tetragonal KNaSnTe5 in I4/mcm / r²SCAN / magnetic moment per atom: 0.0 μB per atom
monoclinic Ta4VB4 in C2/m / GGA-PBE / magnetic moment per atom: 0.0 μB per atom
cubic Na2LiSn in F-43m / r²SCAN / atomic volume: 24 A^3/atom
BaNbS3 in Pma2 / r²SCAN / atomic volume: 25 A^3/atom
Mg7Fe3O10 in P-3m1 / r²SCAN / theoretical density: 4.24 g/cm³ / energy relative to the most stable decomposition products: 50 meV per atom / E_coh per atom: 5.18 eV per atom / DOS at the Fermi level: 0.17 per eV per atom
tetragonal HfZrNi in P4_2/mcm / GGA-PBE / bulk modulus B0: 125 GPa
CeCu3Ir4O12 in Im-3 / r2SCAN+U / atomic volume: 11 A^3/atom
tetragonal Fe6SiP in P4/mmm / GGA-PBE / maximum atomic magnetic moment μ_max: 2.60 μ_B / magnetic polarization J: 1.28 T / unsigned degree of spin polarisation at EF: 1 % / energy advantage of parallel spin alignment over the best alternative arrangement: 55 meV per magnetic atom
triclinic Hg7O6F2 in P-1 / r2SCAN+D4 / E_f: -0.6 eV per atom
orthorhombic Ba3Fe8Ge2As6 in Amm2 / r²SCAN / E_f: -0.4 eV per atom
rhombohedral Ra2PbMoO6 in R-3 / r²SCAN / magnetic moment per atom: 0.0 μB per atom
hexagonal V2GeC in P6_3/mmc / r²SCAN / shear elastic modulus: 108 GPa / Young's modulus E: 273 GPa
tetragonal K2BaCl4 in I-42d / GGA-PBE / magnetic moment per atom: 0.0 μB per atom
trigonal YH in P-3m1 / GGA-PBE / theoretical density: 4.28 g/cm³ / E_coh per atom: 3.71 eV per atom / DOS at the Fermi level: 0.49 per eV per atom
orthorhombic K2Ni3Se4 in Fddd / GGA-PBE / E_f: -0.6 eV per atom
monoclinic TlNbO3 in C2/m / r²SCAN / calculated E_gap: 2.8 eV